r2SCAN+rVV10 predicts that R-3c AlF3(11-20) with a Cmcm BaZnOS(010) overlayer has a work of separation of 0.685 J/m², a shortest distance across of 2.48 Å and an interface dipole of -1.23 eV.

hybrid DFT (HSE06) gives In2SrP2 in P6_3/mmc a computed least direct gap of 1.02 eV and a computed band gap with spin-orbit coupling of 1.02 eV.